Computed values

1. SrAs$_{3}$ (C2/m): rMS-RPBEl electronic density of states near the Fermi level (within about 0.4 eV) 0.102 states/eV per atom
2. YTaNbGe$_{2}$ (F222): SOGGA electronic density of states near the Fermi level (within about 0.4 eV) 0.335 states/eV per atom
3. Mo2RuCu (P4mm): rev-vdW-DF2 electronic density of states near the Fermi level (within about 0.4 eV) 0.963 states/eV per atom
4. C11b Cr2Al (I4/mmm), Be substituting for Al, 11.1% Be: DFT-HSE06 electronic density of states near the Fermi level (within about 0.4 eV) 0.471 states/eV per atom
5. Heusler ScPd$_{2}$Sn (Fm-3m), titanium-on-scandium substitution, 1 in 8: AM05 electronic density of states near the Fermi level (within about 0.4 eV) 0.492 states/eV per atom
6. A15 Nb3Pt (Pm-3n), Ni substituting for Pt, 12.5% Ni: AM05 (remark: doubtful: the average over energy may be far from the value at the Fermi level itself, and can even change the other way) electronic density of states near the Fermi level (within about 0.4 eV) 1.110 states/eV per atom
7. Mg$_{3}$Rh$_{2}$PdIn$_{3}$ (P-62m), neutral antisite magnesium on the indium sublattice, 27-atom cell: DFT-HSE06 electronic density of states near the Fermi level (within about 0.4 eV) 0.350 states/eV per atom
8. W$_{5}$Mo$_{3}$ (P4/mmm): r2SCAN+rVV10 electronic density of states near the Fermi level (within about 0.4 eV) 0.495 states/eV per atom
9. Hf$_{5}$PtZn$_{4}$ (P4/mmm), mercury-on-zinc substitution (next to 8 Hf, 1 Pt and 5 Zn), 1 in 16: DFT-HSE06 electronic density of states near the Fermi level (within about 0.4 eV) 0.423 states/eV per atom
10. TiCoNiZn (F-43m): DFT-r2SCAN electronic density of states near the Fermi level (within about 0.4 eV) 0.731 states/eV per atom
11. SrAu$_{3}$Si$_{2}$ (P-1), gallium-on-silicon substitution (6-fold site), 1 in 8: HISS electronic density of states near the Fermi level (within about 0.4 eV) 0.291 states/eV per atom
12. Hf$_{2}$Ta$_{4}$C$_{5}$ (C2/m), boron-on-carbon substitution (next to 6 Hf), 1 in 15: r2SCAN+rVV10 electronic density of states near the Fermi level (within about 0.4 eV) 0.324 states/eV per atom
13. Hf4ZnN3 (P63/mmc), Mg substituting for Zn, 1 in 6: BEEF-vdW electronic density of states near the Fermi level (within about 0.4 eV) 0.355 states/eV per atom
14. ScPtZn (Cmcm), neutral boron interstitial, 36-atom cell: rev-vdW-DF2 electronic density of states near the Fermi level (within about 0.4 eV) 0.499 states/eV per atom
15. Yb3Co (Pnma): DFT-r2SCAN (remark: doubtful) electronic density of states near the Fermi level (within about 0.4 eV) 8.795 states/eV per atom
16. Ag2In (P-6m2), Sn substituting for In (site 1 of 3), 1 in 16: DFT-r2SCAN (remark: doubtful) electronic density of states near the Fermi level (within about 0.4 eV) 0.252 states/eV per atom
17. Pd$_{2}$BiO$_{4}$ (P-1), indium-on-bismuth substitution, 1 in 4: v2-sregTM electronic density of states near the Fermi level (within about 0.4 eV) 0.208 states/eV per atom
18. Pt$_{4}$Cu$_{2}$Al$_{9}$ (P3m1), neutral platinum monovacancy (site 3 of 4), 45-atom cell: DFT-HSE06 electronic density of states near the Fermi level (within about 0.4 eV) 0.180 states/eV per atom
19. TiW$_{2}$NbSe$_{8}$ (P-6m2): GFN1-xTB (tight binding) electronic density of states near the Fermi level (within about 0.4 eV) 0.595 states/eV per atom
20. CoAg (P-3m1), iron-on-cobalt substitution (3-fold site), 25% Fe: DFT-r2SCAN electronic density of states near the Fermi level (within about 0.4 eV) 0.598 states/eV per atom, spin polarization P close to the Fermi level -55.70 %, net spin magnetisation per cell 8.707 μB, largest on-site spin moment 3.070 μB
21. PtPdIn (C2/m): DFT-PBEsol electronic density of states near the Fermi level (within about 0.4 eV) 0.371 states/eV per atom
22. TiNb$_{3}$C$_{2}$N$_{2}$ (I4/mmm): r2SCAN+D3(BJ)-ATM+SOC electronic density of states near the Fermi level (within about 0.4 eV) 0.402 states/eV per atom
23. Ti$_{5}$In$_{2}$N$_{3}$ (R-3m), lead-on-indium substitution, 1 in 8: DFT (LDA) electronic density of states near the Fermi level (within about 0.4 eV) 0.543 states/eV per atom
24. TaWS$_{3}$Te (P1), neutral antisite tungsten on the tantalum sublattice (6-fold site), 24-atom cell: DFT-HSE06 electronic density of states near the Fermi level (within about 0.4 eV) 0.285 states/eV per atom
25. LaNiBi (P6$_{3}$/mmc): mBEEF electronic density of states near the Fermi level (within about 0.4 eV) 0.481 states/eV per atom
26. U$_{2}$RhC$_{2}$ (I4/mmm): BEEF-vdW electronic density of states near the Fermi level (within about 0.4 eV) 1.460 states/eV per atom, spin polarization P close to the Fermi level 65.65 %, largest on-site spin moment 1.223 μB
27. Zr4SnS8 (R-3m): DFT-HSE06 electronic density of states near the Fermi level (within about 0.4 eV) 0.321 states/eV per atom
28. L12 TiAl3 (Pm-3m), Co substituting for Ti, 1 in 8: r2SCAN+rVV10 electronic density of states near the Fermi level (within about 0.4 eV) 0.455 states/eV per atom
29. K2TiFeO6 (P4mm): DFT-PBEsol electronic density of states near the Fermi level (within about 0.4 eV) 0.291 states/eV per atom, spin polarization P close to the Fermi level 19.39 %, largest on-site spin moment 1.909 μB
30. Ba$_{2}$V$_{5}$O$_{9}$ (P4/mmm), sulfur-on-oxygen substitution (site 4 of 4), 1 in 18: DFT-HSE06 (remark: doubtful: this method may have relaxed the cell to another structure than the given one) electronic density of states near the Fermi level (within about 0.4 eV) 0.139 states/eV per atom
31. Sc3MnAl3Si2 (P31m): DFT-r2SCAN (remark: not the ground state) electronic density of states near the Fermi level (within about 0.4 eV) 0.475 states/eV per atom, spin polarization P close to the Fermi level -34.58 %, largest on-site spin moment 2.665 μB
32. Ba$_{2}$Cu$_{4}$SnGe$_{3}$ (P-4m2), neutral antisite copper on the germanium sublattice (4-fold site), 30-atom cell: r2SCAN+SOC electronic density of states near the Fermi level (within about 0.4 eV) 0.474 states/eV per atom